Calculated properties

RPBE + transition-state theory with r²SCAN vibrations run on Al5Mo in R-3c, interstitial Mo (remark: the same calculation in r2SCAN missed its lab check on diffusion in compounds; its lowest form is Mo on Al's site plus Al interstitial; a lower path may exist) finished: log10 of the defect's own diffusion coefficient in cm²/s at 300 °C (along c) = -8.6
RPBE + transition-state theory with r²SCAN vibrations run on orthorhombic zirconium disilicide (ZrSi₂) in No. 63, zirconium self-interstitial (Zrᵢ) (remark: the same calculation in r2SCAN missed its lab check on diffusion in compounds; a lower path may exist) finished: log10 of the defect's own diffusion coefficient in cm²/s at 300 °C (along a) = -7.4